DFT results

Crystal & Symmetry & Case & Theory & Result & measured \\
\hline
MgLa$_{2}$Co$_{2}$ & Cmmm, orthorhombic & [001] axis strained uniaxially by +2.4% & BEEF-vdW & average DOS within approximately ±0.2 eV of the Fermi level 1.045 states/eV per atom; near-E$_{F}$ spin polarization -29.23 %; highest spin moment of any atom 0.976 Bohr magnetons & - \\
Ni$_{3}$C & P6$_{3}$22, hexagonal & (10-10) biaxial strain, ε = +2.25% & r2SCAN+rVV10 & average DOS within approximately ±0.2 eV of the Fermi level 0.619 states/eV per atom & - \\
Sc2Ru3Co & R-3m & - & HSE06 & average DOS within approximately ±0.2 eV of the Fermi level 0.428 states/eV per atom; near-E$_{F}$ spin polarization -20.95 %; highest spin moment of any atom 1.864 Bohr magnetons & - \\
Sc2Pd3Ag & P4mm & -1% biaxial strain in the (001) plane & LDA & average DOS within approximately ±0.2 eV of the Fermi level 0.596 states/eV per atom & - \\
La5P4Sb & R-3m & - & vdW-DF2 & average DOS within approximately ±0.2 eV of the Fermi level 0.171 states/eV per atom & - \\
LaAlO & P4/nmm & - & PBEsol & average DOS within approximately ±0.2 eV of the Fermi level 0.552 states/eV per atom & - \\
PbSnZnS3 & I4mm & - & LDA & average DOS within approximately ±0.2 eV of the Fermi level 0.101 states/eV per atom & - \\
L12-ordered Fe$_{3}$Pt & - & (111) biaxial strain, ε = +0.5% & LAK & average DOS within approximately ±0.2 eV of the Fermi level 0.685 states/eV per atom; average band velocity magnitude at E$_{F}$ 3.564 10⁵ m/s; near-E$_{F}$ spin polarization -73.45 %; highest spin moment of any atom 3.118 Bohr magnetons & unstrained Fe3Pt (ordered fcc, Pm-3m): ordered moment 2.7 μB (for Fe) \\